DFT results

| Formula | Symmetry | System | Theory | Remark | Substitution energy [eV] |
|---|---|---|---|---|---|
| Al4NP3 | R3m, rhombohedral | As incorporated on the P sublattice (site 3 of 3), 1/12 substitution | HSE06 hybrid DFT | doubtful: it includes the strain energy of another functional's geometry | 0.5 |
| scandium germanide ScGe2 | C2/c, monoclinic | Zr incorporated on the Sc sublattice, 1/10 substitution | HSE06 hybrid DFT | - | -0.3 |
| magnesium palladium nickel oxide MgPdNiO4 | Imma, orthorhombic | Pt incorporated on the Pd sublattice, 1/4 substitution | DFT (PBEsol) | - | -0.2 |
| Sr3Ga2GeSi | C2, monoclinic | Sb incorporated on the Ge sublattice, 1/5 substitution | PET-OMAD-S (machine-learned potential) | - | -0.3 |